cubic CuAg3I4 (P-43m)
functional: PBE+D3
average electron effective mass: 0.16 m_0

monoclinic Sn3S5Se (Cm)
functional: PBE+D3(BJ)
remark: doubtful
average electron effective mass: 0.37 m_0

orthorhombic ZrHfPb2S6 (Pmc2_1)
functional: LDA
average electron effective mass: 0.65 m_0

rhombohedral GaAl2ScO6 (R3)
functional: PBE
average electron effective mass: 0.48 m_0

V3NbO10 (Amm2)
functional: RPBE
remark: doubtful
average electron effective mass: 1.50 m_0

trigonal Sn3Sr2BaO9 (P-3m1)
functional: PBEsol
average electron effective mass: 0.13 m_0

gray selenium (Se)
functional: LDA
remark: doubtful: the gap is so narrow that the bands may be inverted
average electron effective mass: 0.06 m_0

monoclinic Rb3KF2Cl2 (Pm)
functional: PBEsol
average electron effective mass: 0.50 m_0

As2Te3 (C2/m), sheet, 3 layers
functional: r2SCAN+D3(BJ)
average electron effective mass: 0.09 m_0

orthorhombic Zn2Be2Se3Te (Pmm2)
functional: PBE
average electron effective mass: 0.18 m_0

InAl2GaO6 (R3)
functional: PBEsol
average electron effective mass: 0.27 m_0

cubic Cs2BrCl (Fm-3m)
functional: r²SCAN
average electron effective mass: 0.34 m_0

monoclinic Na3BSeS2 (C2/c)
functional: PBEsol
average electron effective mass: 1.18 m_0

monoclinic CdZn2Mg4O7 (C2/m)
functional: PBEsol
average electron effective mass: 0.26 m_0

trigonal Ga2TeSe (P-3m1), two-dimensional crystal, 1L
functional: PBE+D3(BJ)
average electron effective mass: 0.16 m_0

Ga3Al2AsSb4 (Cm)
functional: PBEsol
remark: doubtful
average electron effective mass: 0.04 m_0